First-principles data

Compound & Symmetry & Case & Method & Remark & Isotropic ¹¹⁹Sn hyperfine coupling a [MHz] & Axial ¹¹⁹Sn hyperfine coupling b (A∥ = a + 2b) [MHz] \\
\hline
α-quartz silicon dioxide & P3$_{2}$21, trigonal & tin substituting for silicon neighboring zirconium substituting for silicon, charge +1, spin 1/2, about C1 symmetry, nucleus: Sn with 4 O at 1.90 to 2.01 Å, part of the defect, 2.01 Å from the atom with the most spin & PBEsol on HSE06 geometries & the isotropic part lacks core polarization & 438 & 9.81 \\
monoclinic IGZO & P2/m, monoclinic & tin substituting for gallium neighboring zinc on the gallium site, Ga and Zn ordered in rows, charge +1, spin 1/2, about C1 symmetry, nucleus: Sn with 5 O at 1.97 to 2.06 Å, part of the defect, 4.03 Å from the atom with the most spin & PBEsol on HSE06 geometries & the isotropic part lacks core polarization & 18.3 & -0.16 \\
monoclinic hafnium dioxide & - & tin substituting for hafnium neighboring copper at an interstitial site, charge +2, spin 1/2, about C1 symmetry, nucleus: Sn with 7 O at 2.03 to 2.37 Å and 1 Cu at 2.53 Å, part of the defect, 2.53 Å from the atom with the most spin & HSE06 & the isotropic part lacks core polarization & 28.8 & -1.21 \\
tetragonal rutile stannic oxide & - & iridium substituting for tin, charge +1, spin 1, about D2h symmetry, nucleus: Sn with 6 O at 2.06 to 2.08 Å, 5.87 Å from the atom with the most spin, mean of 4 alike & r²SCAN on HSE06 geometries & the isotropic part lacks core polarization & 3.08 & -0.40 \\